Formula; Symmetry; Theory; Volume [Å³ per atom]
ReCaF6; No. 166; r2SCAN meta-GGA; 13